Calculated properties

r²SCAN gives In6Pd (P4/mmm) an unscreened Drude plasma energy of 7.60 eV, a lowest principal unscreened plasma frequency of 7.11 eV, an energy of the lowest-lying plasmon of 11.26 eV, a −ε′/ε″ (633 nm) of 2.0, a solar absorptance at zero transmittance of 14 % and a visible light transmittance of a 10 nm film of 18 %.

r²SCAN gives Cu5Mg2Ni (P4/mmm) an unscreened Drude plasma energy of 6.99 eV, a lowest principal unscreened plasma frequency of 6.90 eV, an energy of the lowest-lying plasmon of 10.39 eV, a −ε′/ε″ (633 nm) of 1.3, a solar absorptance at zero transmittance of 25 % and a visible light transmittance of a 10 nm film of 35 %.